Simulation summary

At the r2SCAN level, the (112) surface of Pt5HgP [No. 123] shows a work function of 5.25 eV.
According to r²SCAN, against HSE06's band edges, a Mn-on-Ga substitution in Sr5Ga6O14 [No. 14] has a defect's donor level, below the conduction-band bottom of 2.54 eV, a defect's acceptor level, above the valence-band top of 3.23 eV and a defect's deepest level, from the nearer band edge of 2.22 eV.
At the r2SCAN level, ZrVSi [I4/mmm] shows a shear modulus of 78 GPa and a Young's modulus of 198 GPa.
According to r2SCAN, BaAu2Sb2 [P21/m] has a net magnetic moment of 0.00 μB per atom.
According to r2SCAN, the (010) surface of Zr3InC [No. 63] has a work function of 3.95 eV.
At the r2SCAN level, a neutral Ge vacancy in PbGeO3 (lead metagermanate) [No. 148] (Ge-rich conditions) shows a formation energy of 8.75 eV.
According to r2SCAN, the (001) surface of WPt [No. 123] has a work function of 4.40 eV.
At the r2SCAN level, the (100) surface of Zr3Zn3C [No. 227] shows a surface energy of 2.10 J/m².
According to r2SCAN, the (1-11) surface of Zr6RuO [P-1] has a work function of 3.09 eV.
According to r2SCAN, 6H-rubidium magnesium trifluoride has a volume of 13.8 Å³ per atom.
According to r²SCAN+rVV10, the (001) surface of KMgSb [P4/nmm] has a surface energy of 0.22 J/m².
At the r2SCAN level, Sr2CdIrO6 [No. 14] shows a formation energy of -1.93 eV per atom.